compound; symmetry; system; functional; remark; result
In2Pd9Sb; P4/mmm, tetragonal; neutral vacant palladium site (site 4 of 4), 24-atom cell; r2SCAN+D3(BJ); -; mean density of states in a window of roughly ±0.4 eV centred on E_F 0.508 states/eV per atom
BaBi3Pd2; R-3m, rhombohedral; neutral interstitial hydrogen atom, 24-atom cell; r2SCAN; -; mean density of states in a window of roughly ±0.4 eV centred on E_F 0.365 states/eV per atom
SiSr4Zn3; Pmm2, orthorhombic; gallium dopant on a zinc site (site 1 of 3), 1 in 12; SCAN+rVV10; -; mean density of states in a window of roughly ±0.4 eV centred on E_F 0.698 states/eV per atom
Al2GaHf3PdRh2; Cm, monoclinic; -; PBEsol; -; mean density of states in a window of roughly ±0.4 eV centred on E_F 0.471 states/eV per atom
Al2Hf3InNiRh2; Cm, monoclinic; neutral hafnium-on-aluminum antisite defect, 27-atom cell; r2SCAN; -; mean density of states in a window of roughly ±0.4 eV centred on E_F 0.439 states/eV per atom
purple plague (AuAl2); Fm-3m; Cd substituting for Au, 1 in 8; PBEsol; -; mean density of states in a window of roughly ±0.4 eV centred on E_F 0.277 states/eV per atom
AuPd8Sn6; R-3, rhombohedral; neutral vacant tin site, 30-atom cell; PBEsol; -; mean density of states in a window of roughly ±0.4 eV centred on E_F 0.433 states/eV per atom
Ge4MoTi; F222, orthorhombic; -; PBEsol; -; mean density of states in a window of roughly ±0.4 eV centred on E_F 0.487 states/eV per atom
S7TaTeW3; P3m1, trigonal; -; r2SCAN+D3(BJ); -; mean density of states in a window of roughly ±0.4 eV centred on E_F 0.201 states/eV per atom
B4Co2Ti; Immm, orthorhombic; -; r2SCAN; -; mean density of states in a window of roughly ±0.4 eV centred on E_F 0.443 states/eV per atom
AgAuCa6; I4/mmm, tetragonal; neutral vacant calcium site (13-fold site), 32-atom cell; PBEsol; doubtful: it relaxed to a cell whose proportions differ from the given one's by over 8%; mean density of states in a window of roughly ±0.4 eV centred on E_F 0.912 states/eV per atom
GaS3Te4Y8; R-3m, rhombohedral; selenium dopant on a tellurium site (site 1 of 2), 1 in 8; rev-vdW-DF2; -; mean density of states in a window of roughly ±0.4 eV centred on E_F 0.399 states/eV per atom
Ge4NiPdZr2; Pm, monoclinic; antimony dopant on a germanium site (next to 3 Ge, 2 Ni, 2 Pd and 2 Zr), 1 in 16; SCAN+rVV10; -; mean density of states in a window of roughly ±0.4 eV centred on E_F 0.385 states/eV per atom
AgHfTa; P4/nmm, tetragonal; molybdenum dopant on a tantalum site, 1 in 8; PBEsol; -; mean density of states in a window of roughly ±0.4 eV centred on E_F 0.772 states/eV per atom
AuPdTi6; Pm-3, cubic; -; LDA; -; mean density of states in a window of roughly ±0.4 eV centred on E_F 1.262 states/eV per atom
Co4Ga3Ru; P4/mmm, tetragonal; -; PBEsol; -; "mean density of states in a window of roughly ±0.4 eV centred on E_F 0.885 states/eV per atom; spin polarization P close to the Fermi level 1.69 %; largest on-site spin moment 0.454 μ_B"